First-principles data

Compound	Case	Theory	Remark	Result
amorphous GaZnO_x (Ga/Zn = 1/2)	Zn atom (neighbours O at 1.99, 2.02 and 2.04 Å; H at 1.58 Å; nearest metal Zn at 2.80 Å; 1.58 Å from the defect) at interstitial H (charge -1; as H on metal; nearest metals Zn at 1.6 Å, Zn at 1.8 Å, Ga at 3.2 Å, Ga at 3.4 Å and Zn at 3.5 Å)	r²SCAN	such values missed their lab check; a learned potential made the glass; usually not the lowest form at this charge; includes a lasting rearrangement of the glass	electric quadrupole interaction constant C_Q(⁶⁷Zn) 29.2 MHz; quadrupolar asymmetry parameter ηQ 0.66
amorphous InZnO_x (In/Zn = 1/1)	Zn atom (neighbours O at 2.08, 2.09, 2.10 and 2.20 Å; H at 1.70 Å; nearest metal Zn at 2.82 Å; 1.7 Å from the defect) at interstitial H (charge -1; as H on metal; nearest metals Zn at 1.7 Å, Zn at 1.8 Å, Zn at 2.8 Å, Zn at 3.1 Å and In at 3.5 Å)	LAK on r²SCAN geometries	such values missed their lab check; a learned potential made the glass; usually not the lowest form at this charge	electric quadrupole interaction constant C_Q(⁶⁷Zn) 9.4 MHz; quadrupolar asymmetry parameter ηQ 0.48
amorphous indium gallium zinc oxide with an atomic ratio of In:Ga:Zn = 4:1:1	Zn atom (bonded to 5 O; 3.13 Å from the defect) at an O vacancy holding two H (charge +2; as one H on metal and a hydroxyl; the missing O was bonded to 4 In; nearest metals In at 2.1 Å, In at 2.3 Å, In at 2.5 Å, In at 2.6 Å and Ga at 3.3 Å)	LAK on r²SCAN geometries	such values missed their lab check; a learned potential made the glass	electric quadrupole interaction constant C_Q(⁶⁷Zn) -18.0 MHz
amorphous indium gallium zinc oxide with an atomic ratio of In:Ga:Zn = 1:3:6	Zn atom (bonded to 4 O; 3.93 Å from the defect) at interstitial H (charge -1; as a hydroxyl; nearest metals Zn at 2.6 Å, Zn at 2.7 Å, Zn at 2.9 Å, Ga at 3.0 Å and In at 3.2 Å)	LAK on r²SCAN geometries	such values missed their lab check; a learned potential made the glass; it may ionize in a larger cell; metals trap two of the electrons, and in HSE06 such forms are almost never as stable as charge +1	electric quadrupole interaction constant C_Q(⁶⁷Zn) 29.7 MHz
amorphous InZnO_x (In/Zn = 1/3)	Zn atom (bonded to 5 O at 2.04 to 2.12 Å), pristine, quenched model 7	r²SCAN with semicore states	such values missed their lab check; a learned potential made the glass	electric quadrupole interaction constant C_Q(⁶⁷Zn) 12.5 MHz
amorphous indium gallium zinc oxide with an atomic ratio of In:Ga:Zn = 2:1:2	Zn atom (bonded to 4 O; 3.67 Å from the defect) at an O vacancy with one H 2.2 Å away (charge -1; as H on metal; the missing O was bonded to 1 In and 3 Zn; the metals nearest to the vacant site are Zn at 1.5 Å, In at 1.9 Å, Zn at 2.4 Å, Zn at 2.5 Å and Zn at 3.7 Å)	HSE06 on r²SCAN geometries	such values missed their lab check; a learned potential made the glass; metals trap two of the electrons, and in HSE06 such forms are almost never as stable as charge +1	electric quadrupole interaction constant C_Q(⁶⁷Zn) -23.2 MHz
amorphous In-Zn oxide (In:Zn = 2:1)	Zn atom (with a share of the trapped electrons; neighbours O at 1.90, 2.07 and 2.13 Å; nearest metal In at 2.56 Å; 3.78 Å from the defect) at interstitial H (charge -1; as a hydroxyl; nearest metals Zn at 2.5 Å, Zn at 2.7 Å, In at 2.7 Å, In at 3.0 Å and In at 3.0 Å)	HSE06 on r²SCAN geometries	such values missed their lab check; a learned potential made the glass; the structure isn't a minimum in HSE06; it may ionize in a larger cell; metals trap two of the electrons, and in HSE06 such forms are almost never as stable as charge +1; includes a lasting rearrangement of the glass; the sign means little, as η is near 1	electric quadrupole interaction constant C_Q(⁶⁷Zn) -21.0 MHz; quadrupolar asymmetry parameter ηQ 0.96
amorphous InZnO_x (In/Zn = 1/2)	Zn atom (bonded to 4 O at 1.91 to 2.03 Å), pristine, quenched model 3	LAK on r²SCAN geometries	such values missed their lab check; a learned potential made the glass	electric quadrupole interaction constant C_Q(⁶⁷Zn) 20.3 MHz